DFT results

PBEsol on r²SCAN geometries gives K-for-W substitution in amorphous WSi$_2$ (mean over sites) (remark: not checked against measurements; a learned potential made the glass; only 2 sites gave a value; sites were chosen for an easy hop of the host's atom) a barrier to hop into a neighbouring W vacancy of 1.44 eV.